Computed values

r2SCAN predicts that Ca2Ir3Si (R-3m) has a formation energy of -0.7 eV per atom.